Computed values

Mn2NbGa [P4/mmm]
functional: DFT-r2SCAN
heat of formation: -0.16 eV/atom

Al2Ir3Mn [No. 123]
functional: DFT-r2SCAN
heat of formation: -0.85 eV/atom

C10H10Br4MnN2 [C2/c]
functional: r2SCAN+rVV10
unsigned quadrupole coupling constant (QCC) of Mn: 7.96 MHz
highest zero-field quadrupole resonance frequency of the Mn nuclei: 2.33 MHz

AgAu4Mg2Sn [No. 166]
functional: DFT-r2SCAN
tin electric field gradient (V_zz): 1.27 ×10²¹ V/m²
EFG asymmetry (Sn): 0.00

C12H14O4S [No. 4]
functional: r2SCAN+rVV10
occupation n_2p per C atom: 2.8
barycentre of the filled part of the C 2p band referenced to the valence band edge E_v: -4.59 eV
occupation n_1s per H atom: 0.7
barycentre of the filled part of the H 1s band referenced to the valence band edge E_v: -5.03 eV
occupation n_2p per O atom: 4.6
barycentre of the filled part of the O 2p band referenced to the valence band edge E_v: -3.53 eV

Ba4CaCu2F28Fe4 [No. 5]
functional: r2SCAN+U
μ_0M: 0.43 T

Ag2BiCsS3 [No. 14]
functional: r2SCAN+rVV10 shifted to the HSE06 gap
n(589 nm) for E ⊥ bc: 3.04
RI at 589 nm (along c): 3.26
n (E ∥ b, λ = 589 nm): 3.29

GdNiSn [Pnma]
functional: DFT-r2SCAN
unscreened Drude plasma frequency ħω_p: 2.87 eV
minimum Drude plasma frequency over polarization directions: 2.16 eV
lowest volume plasmon energy E_p: 14.83 eV
solar absorptivity of the opaque material: 51 %
fraction of daylight transmitted by a 10-nm-thick film: 30 %
spectral width of the indefinite-permittivity range: 0.00 eV